[r2SCAN+rVV10] Pnma NiSi(001) on P4/nmm LaOCl(001): shortest nearest-neighbour distance across the interface = 2.41 Å, interfacial dipole energy = 0.486 eV
[r2SCAN+rVV10] titanium diantimonide (112)/zinc fluoride (101) junction: shortest nearest-neighbour distance across the interface = 1.95 Å, interfacial dipole energy = -0.468 eV
[r2SCAN+rVV10] MgPd(110)/gallium antimonide (110) junction: shortest nearest-neighbour distance across the interface = 2.66 Å, interfacial dipole energy = -0.176 eV
[r2SCAN+rVV10] Pd4Se(001)/silicon(100) junction: shortest nearest-neighbour distance across the interface = 2.33 Å, interfacial dipole energy = 0.134 eV